Formula & Space group & Case & Method & Remark & Result \\
\hline
YPdAs & No. 157 & Al dopant on an As site (next to 3 Pd and 6 Y), 1/9 substitution & DFT (r2SCAN) & - & lattice parameter a 7.091 Å; unit-cell parameter c 4.028 Å; mean dopant-site bond length (CN = 9) 2.829 Å; per-atom volume change ΔV/V0 0.935 % \\
2H-ScCuO2 & No. 194 & Fe dopant on a Sc site, 1/8 substitution & DFT (r2SCAN) & - & total magnetization of the cell 5 Bohr magnetons; largest atomic spin magnetic moment 4.040 Bohr magnetons \\
BaRh6Ge4 & P-6m2 & neutral Ge vacancy (9-fold site), 33-atom cell & DFT (r2SCAN) & - & average outward breathing displacement of the defect's nearest neighbours -0.106 Å; maximum host-atom displacement 0.194 Å \\
TaAlSi & - & (0001)-oriented film, t ≈ 11 Å, outermost Al atoms replaced with Ga & hybrid DFT (HSE06) & - & calculated Eg 0.00 eV \\
TaSnSe2(11-20) surface & No. 187 & t_film = 6.8 Å & DFT (r2SCAN) & - & mean nearest-neighbor separation 2.628 Å; film thickness measured between the outermost atomic centers 5.463 Å; separation of the closest pair of atoms 2.478 Å \\
SrLaTi2O6 & No. 31 & neutral antisite Sr on the La sublattice, 40-atom cell, μi = μi(pure element) & MACE-MPA-0 (machine-learned potential) & - & E_form 0.21 eV \\
ScTlGeCl6 & - & (11-20) film, about 10 Å thick (on the ordered crystal's own axes) & vdW-DF3-opt2 & - & conduction band minimum below the vacuum level 3.84 eV \\
YRh3P & I4mm & - & DFT-PBEsol & - & lowest zone-center optical phonon frequency (negative if imaginary) 118.1 1/cm \\
La2Ru3Co & R-3m & neutral Ru-on-La antisite, 24-atom cell, from the pure elements & DFT-PBEsol & - & E_form 2.71 eV \\
Rb2MoO2S2 & C2/c & (001) surface, 4.2 Å film & r2SCAN+SOC & - & calculated Eg 2.93 eV \\
Ba3SrO4 & No. 38 & - & DFT-PBEsol & - & directionally averaged hole effective mass (harmonic mean) 1.924 m0; maximum phonon frequency at Γ (simulation cell) 404.5 1/cm \\
Ti3PtSe6 & No. 148 & - & DFT (r2SCAN) & doubtful: the average over energy may be far from the value at the Fermi level itself, and can even change the other way & density of states within about 0.4 eV of the Fermi energy 0.506 states/eV per atom \\